Computed values

Calculations on Lu on the Hf site in Ba3Hf2O7 (#139) (1 in 4) with r²SCAN yield a theoretical largest spacing between adjacent energy levels near the Fermi level of 4.006 eV and a theoretical highest occupied to lowest unoccupied eigenvalue gap of 0.000 eV.

Calculations on a neutral Bi-site vacancy in HfZrBi (#107) (27-atom cell) with rev-vdW-DF2 yield a mean density of states in a window of roughly ±0.4 eV centred on E_F of 0.856 states/eV per atom.

With HSE06, we obtain for the (100) surface plane of W7Ag (#65) (7.9 Å film) (remark: doubtful: it includes the strain energy of another functional's geometry) a γ_surf of 3.63 J/m².

With PBEsol, we obtain for AuSb (#225) an average volume per atom of 22.6 Å3/atom.

Calculations on a neutral Al-on-Mo antisite in MoIr5Al4 (#123) (40-atom cell) with OFR2 yield a mean density of states in a window of roughly ±0.4 eV centred on E_F of 0.294 states/eV per atom.

Calculations on a neutral As-site vacancy (site 1 of 3) in Ca2Pt3CuAs4 (#115) (30-atom cell) with OFR2 yield a mean density of states in a window of roughly ±0.4 eV centred on E_F of 0.409 states/eV per atom.

Calculations on the (110) surface plane of HfZrMoZn (#99) (4.8 Å film) with PBEsol+DMFT yield a max. long-lived d moment (PM state) of 0.147 μ_B, a max. d-shell μ_inst of 1.765 μ_B and a quasiparticle mass renormalisation of 1.063.

With SevenNet-0 (machine-learned potential), we obtain for a Ga substitutional in hcp nickel (#194) (1 in 36) an energy of substitution of -1.12 eV.

Calculations on the (101) surface plane of BaRh2B2 (#139) (11.0 Å film) with HSE06 yield a mean density of states in a window of roughly ±0.2 eV centred on E_F of 0.362 states/eV per atom.

Calculations on the (010) surface plane of YAu6Al (#12) (4.3 Å film) with HSE06 yield a work function Φ of 4.59 eV.

With TPSS, we obtain for a neutral V-on-W antisite in V2W (Fd-3m) (24-atom cell, W-rich) a ΔE_f of 0.27 eV.

With r²SCAN+rVV10, we obtain for FePt3 (#194) a mean density of states in a window of roughly ±0.4 eV centred on E_F of 0.724 states/eV per atom and a largest on-site spin moment of 3.577 μ_B. When FePt3 (Pm-3m) is measured, the ordered moment is 3.3 μB (for Fe).

Calculations on Cl on the Se site (site 2 of 6) in HfZrTaSe6 (#156) (1 in 24) with rVV10 yield an energy of substitution of -0.67 eV.

Calculations on Hf on the Nb site (8-fold site) in Nb6Fe7 (#166) (4.17% Hf) with r²SCAN yield a mean density of states in a window of roughly ±0.4 eV centred on E_F of 0.897 states/eV per atom, a spin polarization around the Fermi energy of 11.13 %, a M_tot per cell of 58.73 μ_B and a largest on-site spin moment of 2.734 μ_B.

Calculations on V6Mo5In (Immm) with r²SCAN yield a mean density of states in a window of roughly ±0.4 eV centred on E_F of 0.767 states/eV per atom.

Calculations on a neutral P-site vacancy (site 1 of 2) in B3P2As (#156) (24-atom cell) with evGW0@r²SCAN (remark: doubtful: the cell, or its vacuum, may be too small for this result) yield a theoretical largest spacing between adjacent energy levels near the Fermi level of 1.532 eV and a theoretical highest occupied to lowest unoccupied eigenvalue gap of 1.532 eV.

Calculations on CaCuAl (#157) with OFR2 yield a mean density of states in a window of roughly ±0.4 eV centred on E_F of 0.532 states/eV per atom.

Calculations on a neutral Li-site vacancy in NaLiTa2S4 (#164) (72-atom cell) with r²SCAN yield an average outward displacement of the defect's nearest neighbors of 0.000 Å and a largest atomic shift in the host crystal of 0.077 Å.

With rMS-RPBEl, we obtain for Hf on the Ga site in GaP (gallium phosphide) (1 in 16) a M_tot per cell of 0.998 μ_B and a largest on-site spin moment of 0.427 μ_B.

With r²SCAN, we obtain for MgPt2Al (#139) an E_form of -0.99 eV per atom.

With r²SCAN+D3(BJ), we obtain for the (010) surface plane of ordered Hg0.25Zn0.75Te (#8) (10.9 Å film) an E_vac − E_VBM of 5.30 eV.

With DD-RSH-CAM, we obtain for Se on the Br site (5-fold site) in CsBeBr3 (#12) (1 in 24) (remark: doubtful) a theoretical largest spacing between adjacent energy levels near the Fermi level of 3.927 eV.

With HSE06, we obtain for the (11-20) surface plane of SrCuP (#187) (14.1 Å film) (remark: doubtful) an EA of 2.73 eV.

With r²SCAN, we obtain for Ni on the Cu site in infinite-layer SrCuO2 (1 in 8) a largest on-site spin moment of 0.495 μ_B.